Calculations on an interstitial C atom in alpha-tellurium dioxide with DD-RSH-CAM (remark: this charge state isn't settled) yield a d$_{NN}$(C–O) at q = +1 of 1.25 angstrom.
With DFT-PBEsol, we obtain for the [010] step on the (100) surface of cubic W (tungsten) (space group Im$\bar{3}$m) (no reconstruction, monolayer-high, from the (501) vicinal surface with 7.9 Å wide terraces) (remark: such dipoles came out smaller than the few measured ones) a step dipole moment per repeat unit (positive when it reduces the work function) of 0.065 D.
Calculations on a C atom (bonded to O and Mo; one of 6 alike) of intact adsorbed Mo(CO)6 on a-HfO$_{2}$ with F coverage of 6.7 nm⁻² (adsorbed at an areal density of 0.84/nm²) with HSE06 ΔSCF on r2SCAN+rVV10 geometries (remark: its lab check passed, but had no case like this; one small patch, and a learned potential made the glass; the surface is metastable, as it has a lower form) yield a C 1s binding energy (referenced to the vacuum level of the adsorbate-free surface, calibrated to one measured line) of 293.77 eV.
With RPBE on rescaled rev-vdW-DF2 geometries, we obtain for the Ga_Sc defect in the topmost plane of the Sc-terminated (010) surface of ScSi (cell axes ordered c < a < b) (remark: the same calculation in rev-vdW-DF2 missed its lab check on pure metals; run without spin, though it may be magnetic; reference state: run without spin, though it may be magnetic) an energy of segregation from the corresponding site 4.8 Å deep to this site (negative if favorable) of -1.05 eV.
With DFT-HSE06, we obtain for Pd on Mg's site in MgO (space group Fm-3m) (neutral, 2 unpaired electrons) a palladium–oxygen distance for the 6 closest oxygen neighbors of 2.19 angstrom and a Pd–O bond-stretching stiffness for each of the 6 O atoms closest to Pd of 5.5 eV/Å².
With DD-PBE0 on HSE06 geometries, we obtain for a vanadium-for-Si substitution adjacent to a F-for-C substitution in 4H-silicon carbide (4H polytype, charge -1, spin 3/2, on the hexagonal site of Si and the quasi-cubic site of C, about Cs symmetry, nucleus: F with 1 Si at 1.62 Å and 1 V at 1.97 Å, part of the defect, 1.97 Å from the atom with the most spin) a Fermi contact hyperfine constant for ¹⁹F of 10.4 MHz, a ¹⁹F axial hyperfine parameter (A∥ − a$_{iso}$)/2 of 21.8 MHz and an atomic spin population (Voronoi partitioning) of 0.073 electrons.
With harmonic transition-state theory on rev-vdW-DF2, we obtain for the surface reaction CH$_{3}$CH(CH$_{3}$)OH(ads) → CH$_{3}$CH(CH$_{2}$)OH(ads) + H(ads) on Ir(111) precovered with 1.9 ethylcyclopentadienyl groups per nm² (cell cross-section 1.61 nm^2) (remark: this method missed its lab check on clean surfaces' barriers; may be too fast, as any rise to the separated fragments isn't counted) a log10 of the forward rate coefficient in s⁻¹ at 200 °C of 4.2, a log10 of the forward rate coefficient in s⁻¹ at 300 °C of 5.5 and a log10 of the forward rate coefficient in s⁻¹ at 400 °C of 6.5.
Calculations on the O atom (of those within 4 Å) whose 1s level changes most at an O vacancy (charge +2) in amorphous mixed oxide of indium, gallium and zinc in the atomic proportions 1:2:1 with r2SCAN with a full core hole (remark: such values missed their lab check; a learned potential made the glass; some sites aren't minima in HSE06; some sites include a lasting rearrangement of the glass) yield a shift in the centre of gravity of the O K-edge absorption with respect to the same atom in the absence of the defect, mean across 34 sites of -0.13 eV, a shift in the center of gravity of the O K-edge absorption spectrum relative to the same atom in the defect-free structure, lowest value among 34 sites of -0.63 eV, an O K-edge absorption centroid shift relative to the same atom without the defect, maximum over 34 sites of 0.83 eV, an O K-edge XAS centroid shift std. dev. (1σ, 34 sites) of 0.30 eV, an average shift in the center of gravity of the O K-edge absorption relative to the same atom without the defect (6 sites with 2 Ga and 1 Zn nearest neighbors) of -0.08 eV and an average shift in the center of gravity of the O K-edge absorption relative to the same atom without the defect (3 sites with 2 Ga and 2 Zn nearest neighbors) of -0.37 eV.
Calculations on the etch step (*N)SiF3 + Cl2(g) → *NCl + SiClF3(g) (Cl2 breaking the last Si-N back bond; once the site has reacted with 2 HF; the site also has a dative bond) on β-Si$_{3}$N$_{4}$(0001) slab capped with 6.0 NH$_{2}$/nm² and 6.0 NH/nm² (supercell cross-section 1.50 nm²) with r2SCAN+rVV10 (remark: other bonds change too; the reference surface relaxed to a lower form) yield a length of the newly formed N–Cl bond in the product of 1.75 angstrom.
Calculations on La on Zr's site in monoclinic ZrO2 (space group P21/c) (net spin 1 μB at charge 0 and 0 μB at charge -1) with DFT-HSE06 (remark: the same atoms are lower as another defect; such values missed their lab check) yield an effective vibrational quantum ħΩ at charge 0 along the generalized coordinate Q between charge states 0 and -1 of 32 meV, an E$_{rel}$ (q = -1, from the q = 0 geometry) of 1.57 eV, a Huang–Rhys factor S for relaxation in charge state -1 from the geometry of charge state 0 of 41, an effective vibrational quantum ħΩ at charge -1 along the generalized coordinate Q between charge states 0 and -1 of 35 meV and a full width at half maximum of the emission band at 0 K for electron capture at charge 0 of 0.65 eV.
Calculations on an O atom (bonded to 2 In and 2 Ga; to 1 In and 2 Ga without the defect; 3.07 Å from the defect) at an O vacancy (charge 0; the missing O was bonded to 2 In and 1 Ga; nearest metals Ga at 1.6 Å, In at 2.0 Å, In at 2.3 Å, In at 3.6 Å and In at 3.7 Å) in indium gallium oxide (amorphous, 1 In per 1 Ga) with LAK on r2SCAN geometries (remark: such values missed their lab check; a learned potential made the glass) yield a ¹⁷O quadrupole coupling constant (C_Q) of 3.63 MHz.
Calculations on a Zn atom (with a share of the trapped electrons; neighbours O at 1.98, 2.00 and 2.22 Å; nearest metal In at 2.67 Å; 1.42 Å from the defect) at an O vacancy with one H 3.7 Å away (charge -1; as H on metal; the missing O was bonded to 2 Ga and 1 Zn; the metals nearest to the vacant site are Zn at 1.4 Å, In at 1.9 Å, Zn at 2.3 Å, Ga at 3.0 Å and Zn at 3.3 Å) in amorphous mixed oxide of indium, gallium and zinc in the atomic proportions 1:1:2 with LAK on r2SCAN geometries (remark: such values missed their lab check; a learned potential made the glass; metals trap two of the electrons, and in HSE06 such forms are almost never as stable as charge +1) yield an electric quadrupole interaction constant C_Q(⁶⁷Zn) of 16.8 MHz and an asymmetry η$_{Q}$ of the quadrupole coupling tensor of 0.61.
With r2SCAN+rVV10, we obtain for Br adsorbed on clean Ag(111), coverage 3.5 nm⁻² (0.86 nm^2 surface supercell) a number of cleaved back bonds in the supercell of 0.
Calculations on a Gd-for-Ga substitution in rhombohedral ZnInGaO$_{4}$ (indium gallium zinc oxide) (space group R3m) (ordered host, defect in charge state 0) with DFT-HSE06 yield an on-site IFC of Gd (softest axis) of 18.9 eV/Å², an on-site IFC of Gd (intermediate axis) of 22.9 eV/Å² and a largest eigenvalue of the on-site force-constant matrix of Gd of 22.9 eV/Å².
Calculations on the reaction chd* → cyclo[CH2CHCHCHCHCH]* + H* on Si/Ti-terminated Ti5Si3(0001) (chd: 1,3-cyclohexadiene) with harmonic transition-state theory on rev-vdW-DF2 (remark: this method missed its lab check on barriers; the program warned about an electronic state) yield a log10 of the forward rate coefficient in s⁻¹ at 200 °C of 7.1, a log10 of the forward rate coefficient in s⁻¹ at 300 °C of 8.3, a log10 of the forward rate coefficient in s⁻¹ at 400 °C of 9.2, a base-10 logarithm of the per-site reverse rate constant in s⁻¹ at 300 °C and unit coverages of -1.7 and a log10 of the reactive sticking coefficient at 300 °C of 0.0.
With harmonic transition-state theory on rev-vdW-DF2, we obtain for the reaction Al(C2H5)3Cl* + ZrCl3* → Al(C2H5)2Cl* + Zr(C2H5)Cl3* on Al-terminated D023-ZrAl3(110) (remark: this method missed its lab check on barriers; the saddle is only one stage's, and another may be higher; DFT didn't follow the whole path) a log10 of the site-normalized forward rate constant in s⁻¹ at unit coverages, 200 °C of 8.2, a log10 of the site-normalized forward rate constant in s⁻¹ at unit coverages, 300 °C of 8.8, a log10 of the site-normalized forward rate constant in s⁻¹ at unit coverages, 400 °C of 9.2 and a base-10 logarithm of the per-site reverse rate constant in s⁻¹ at 300 °C and unit coverages of 0.7.
Calculations on a Cl atom (bonded to Si, and to Al of the surface) of intact adsorbed SiH2Cl2 on bare amorphous Al$_{2}$O$_{3}$ substrate (adsorbed at an areal density of 0.90/nm²) with PBEsol ΔSCF on r2SCAN+rVV10 geometries (remark: its lab check passed, but had no case like this; one small patch, and a learned potential made the glass; at best metastable, as a reacted form is lower) yield a Cl 2p3/2 binding energy (referenced to the vacuum level of the adsorbate-free surface, calibrated to one measured line) of 206.71 eV.
With harmonic transition-state theory on rev-vdW-DF2, we obtain for the reaction HCOOH* → CHOH* + O* on Mo(321) precovered with 9.0 CO per nm² (1.11 nm² cell) (remark: this method missed its lab check on clean surfaces' barriers; the layer rearranges into a higher form than its reference, and a lower one may exist; the layer has a lower arrangement that the search missed; the barrier may be too high, as the path starts above the reactants' lowest state; the search may have missed a lower arrangement of the layer) a base-10 logarithm of the per-site reverse rate constant in s⁻¹ at 300 °C and unit coverages of 0.6.
Calculations on gaseous MnMe(CO)4 (name: tetracarbonyl(methyl)manganese) with G0W0@ωB97X-D3(BJ)//ωB97X-D3(BJ) (remark: not checked against measurements) yield an ionisation energy of occupied level 1, counted from the highest, degenerate levels grouped of 8.5 eV, an ionisation energy of occupied level 2, counted from the highest, degenerate levels grouped of 8.5 eV, an ionisation energy of occupied level 3, counted from the highest, degenerate levels grouped of 8.9 eV, an ionisation energy of occupied level 4, counted from the highest, degenerate levels grouped of 9.4 eV, an ionisation energy of occupied level 5, counted from the highest, degenerate levels grouped of 13.1 eV and an ionisation energy of occupied level 6, counted from the highest, degenerate levels grouped of 13.6 eV.
Calculations on the gas-phase insertion Sn(CH3)4 + GeH2 → Sn(GeH2CH3)(CH3)3 with ωB97X-D3(BJ) yield a bond length r(Sn–C) (reactant 1, reacting bond) of 2.14 angstrom, a Sn–C Mayer bond order in the first reactant (reacting bond) of 1.02 and a first reactant's Hirshfeld charge on tin of 0.52 e.
Calculations on GaN:F (P6_3mc, N_F = 6.1×10²⁰ cm⁻³, substitutional on 1.39% of the N sublattice) (periodic array of neutral dopants, at the undoped r2SCAN lattice, lowest competing form, site symmetry m) with DFT-r2SCAN (remark: not checked against measurements) yield an energy relative to the preferred form with site symmetry m of 0.01 eV, a mean NN distance d$_{NN}$ of F of 2.237 angstrom, a distance from F to its closest neighboring atom of 1.890 angstrom, a maximum nearest-neighbour distance of F of 2.601 angstrom and a F off-center displacement of 1.01 angstrom.
Calculations on an In atom (bonded to 6 O; 3.84 Å from the defect) at an O vacancy (charge 0; the missing O was bonded to 2 In and 2 Zn; nearest metals Zn at 2.1 Å, Zn at 2.2 Å, In at 2.3 Å, In at 2.6 Å and Zn at 3.3 Å) in indium zinc oxide (amorphous, 1 In per 2 Zn) with DFT-r2SCAN (remark: such values missed their lab check, which had only other elements; a learned potential made the glass) yield a QCC C_Q for In-115 of 133 MHz and an asymmetry η$_{Q}$ of the quadrupole coupling tensor of 0.85.
Calculations on an interstitial H atom adjacent to a P-for-Si substitution in alpha-quartz silica (space group P3$_{2}$21) (μ$_{tot}$(q = +1) = 1 μB, μ$_{tot}$(q = 0) = 0 μB, q = +1 in a metastable atomic configuration) with DD-r2SCAN (remark: one charge is never the lowest (negative U); such values missed their lab check) yield a vertical emission energy for radiative electron capture at charge state +1 of 2.25 eV, an E$_{opt}$ (vertical), electron photoionization to the conduction band from charge 0 of 9.37 eV, a vertical PL energy, valence band hole captured by the defect at q = 0 of 1.21 eV and a vertical photoionization energy for hole emission from charge state +1 of 8.33 eV.
Calculations on an O atom (bonded to O, and to Ge of the surface; one of 2 alike) of intact adsorbed O3 on pristine p(2×2)-reconstructed Ge(100) with buckled dimers (adsorbed at an areal density of 0.78/nm²) with r2SCAN on r2SCAN+rVV10 geometries (remark: at best metastable, as a reacted form is lower; less sure, as electrons probably drifted into a level that the hole pulls down) yield a Bader charge on O in the core-hole state, including the charge of the hole of -0.35 e and a Bader electrons gained by the adsorbate upon core-hole creation (overestimates the charge transfer) of 0.50.